Simulation summary

cubic ordered Na0.75Li0.25I [P-43m] by PBEsol -> lowest zone-centre optic mode frequency (negative when imaginary) 23.30 cm-1, mean electronic dielectric constant ε∞ 2.801
monoclinic NiCu3Al8 intermetallic [C2] by SevenNet-0 (machine-learned potential) -> lowest zone-centre optic mode frequency (negative when imaginary) 40.65 cm-1
trigonal Ge1 Hf1 O4 [P312] by MACE-MPA-0+D3(BJ) (machine-learned potential) (remark: doubtful: it relaxed to a cell whose proportions differ from the given one's by over 8%) -> lowest zone-centre optic mode frequency (negative when imaginary) -103.4 cm-1
orthorhombic PdCuSn8 intermetallic [C222] by PET-MAD-S 1.6 (machine-learned potential) -> lowest zone-centre optic mode frequency (negative when imaginary) 30.89 cm-1
rhombohedral Al1 B1 N2 [R3m], -1% biaxial strain in the (0001) plane by PET-MAD-S 1.6 (machine-learned potential) -> lowest zone-centre optic mode frequency (negative when imaginary) 317.8 cm-1
trigonal ordered Cd0.5Zn0.5O [P3m1], -3% uniaxial strain along [0001] by WC -> lowest zone-centre optic mode frequency (negative when imaginary) 26.53 cm-1
tetragonal Ti2TaMoRu4 intermetallic [P4/mmm] by PET-OMat-S (machine-learned potential) -> lowest zone-centre optic mode frequency (negative when imaginary) 91.63 cm-1
tetragonal strontium tungsten oxide (Sr2WO4) [I4/mmm] by PET-OMat-S (machine-learned potential) -> lowest zone-centre optic mode frequency (negative when imaginary) 78.25 cm-1